When cubic RbF(100) on top of monoclinic Ba2ZnO3(001) is calculated with r2SCAN+rVV10, the separation work is 0.647 J/m^2, the shortest interfacial contact distance is 2.60 angstrom and the interface dipole is -2.00 eV.
We ran r2SCAN+rVV10 on cubic GaN(110) on top of trigonal CaMg2N2(0001) and found that its separation work is 1.83 J/m^2, its shortest interfacial contact distance is 2.02 angstrom and its interface dipole is 1.95 eV.
When cubic BeSe(110) on top of SiC(110) [F-43m] is calculated with r2SCAN+rVV10, the separation work is 1.33 J/m^2, the shortest interfacial contact distance is 1.68 angstrom and the interface dipole is 0.392 eV.
When rhombohedral Y6WO12(11-20) on top of rhombohedral In6WO12(11-20) is calculated with r2SCAN+rVV10, the separation work is 2.90 J/m^2, the shortest interfacial contact distance is 2.07 angstrom and the interface dipole is -1.46 eV.
When Aem2 Ta3S2(010) on P63mc AlN(11-20) is calculated with r2SCAN+rVV10 (remark: this method failed a lab check: work of separation), the separation work is 0.358 J/m^2.
When cubic CdF2(111) on top of tetragonal CuGaSe2(110), lattice match 2 is calculated with r2SCAN+rVV10, the separation work is 0.559 J/m^2, the shortest interfacial contact distance is 1.85 angstrom and the interface dipole is -0.356 eV.
When Pm-3m KMgF3(100) on P-4m2 Ga2AsP(001) [zincblende (100)] is calculated with r2SCAN+rVV10, the separation work is 0.691 J/m^2, the shortest interfacial contact distance is 2.04 angstrom and the interface dipole is -0.557 eV.
When cubic LiF(100) on top of monoclinic ZnAs2(100) is calculated with r2SCAN+rVV10, the separation work is 0.173 J/m^2, the shortest interfacial contact distance is 2.69 angstrom and the interface dipole is -0.707 eV.
We ran r2SCAN+rVV10 on cubic LaB6(111) on top of orthorhombic W2C(101) and found that its separation work is 2.68 J/m^2, its shortest interfacial contact distance is 1.69 angstrom and its V_CPD is -0.534 eV.
When cubic TbZn(110) on top of cubic BP(110) is calculated with r2SCAN+rVV10 (remark: this method failed a lab check: work of separation), the separation work is 2.60 J/m^2.
We ran r2SCAN+rVV10 on orthorhombic SrSn(111) on top of cubic NaF(100) (remark: this method failed a lab check: work of separation) and found that its separation work is 0.359 J/m^2.
We ran r2SCAN+rVV10 on Cmcm Hf3AlN(021) on Fm-3m MgO(100) (remark: this method failed a lab check: work of separation) and found that its separation work is 1.20 J/m^2.
We ran r2SCAN+rVV10 on Cmcm DyCl3(010) on I4/mmm Bi2O2Se(103) and found that its separation work is 0.285 J/m^2, its shortest interfacial contact distance is 3.40 angstrom and its interface dipole is -0.0989 eV.
When cubic Mo(100) on top of cubic PdAs2(100) is calculated with r2SCAN+rVV10, the separation work is 3.74 J/m^2, the shortest interfacial contact distance is 2.50 angstrom and the V_CPD is -0.969 eV.
We ran r2SCAN+rVV10 on cubic CdS(110) on top of hexagonal InN(11-20) and found that its separation work is 0.896 J/m^2, its shortest interfacial contact distance is 2.20 angstrom and its interface dipole is 0.461 eV.
When hexagonal GaS(0001) on top of trigonal La2O3(0001) is calculated with r2SCAN+rVV10, the separation work is 0.302 J/m^2, the shortest interfacial contact distance is 3.11 angstrom and the interface dipole is -0.0646 eV.
When hexagonal MnSb(10-10) on top of cubic NaBr(100), lattice match 2 is calculated with r2SCAN+rVV10 (remark: this method failed a lab check: work of separation), the separation work is 0.168 J/m^2.
We ran r2SCAN+rVV10 on Fm-3m TaC(100) on R-3c Al2O3(01-12) (remark: this method failed a lab check: work of separation) and found that its separation work is 0.960 J/m^2.
When monoclinic B4C(010) on top of tetragonal Rb2CaH4(001) is calculated with r2SCAN+rVV10, the separation work is 0.850 J/m^2, the shortest interfacial contact distance is 1.25 angstrom and the interface dipole is 3.24 eV.
We ran r2SCAN+rVV10 on orthorhombic SrGd2O4(001) on top of tetragonal HfO2(100) and found that its separation work is 2.19 J/m^2, its shortest interfacial contact distance is 2.08 angstrom and its interface dipole is -0.0847 eV.
We ran r2SCAN+rVV10 on Fm-3m Pt(100) on Pm-3m CsPbBr3(100) (remark: this method failed a lab check: work of separation) and found that its separation work is 1.17 J/m^2.
When rhombohedral RbDyO2(10-14) on top of cubic Dy2O3(110) is calculated with r2SCAN+rVV10, the separation work is 1.36 J/m^2, the shortest interfacial contact distance is 2.25 angstrom and the interface dipole is -0.955 eV.
When cubic BaO(100) on top of cubic RbH(100) is calculated with r2SCAN+rVV10, the separation work is 0.242 J/m^2, the shortest interfacial contact distance is 3.00 angstrom and the interface dipole is 0.311 eV.
When cubic NaF(100) on top of cubic Cs2PtCl6(100) is calculated with r2SCAN+rVV10, the separation work is 0.150 J/m^2, the shortest interfacial contact distance is 2.85 angstrom and the interface dipole is -0.135 eV.